First-principles data

In3N2P (space group Cmc21, No. 36), substitutional Ga on the In site (Ga_In) (site 3 of 3), site fraction 1/12 | DFT-PBEsol | cell parameter a 3.683 Å | b-axis length 19.38 Å | unit cell dimension c 6.033 Å | average bond length at the dopant site (2 nearest neighbors) 2.000 Å | ΔV_atom/V_atom -2.191 %
CTi2 (space group I41/amd, No. 141), substitutional O on the C site (O_C), site fraction 1/8 | DFT-PBEsol | DOS within ~0.4 eV of E_F 0.613 states/eV per atom
AgF6Ru (space group P-31c, No. 163), substitutional Ir on the Ru site (Ir_Ru), site fraction 1/6 | DFT-PBEsol | ΔE_sub 1.64 eV
Br6Fr2Nb (space group Fm-3m, No. 225), (110) surface plane, 15.2 Å slab | DFT-HSE06 | work function φ 4.39 eV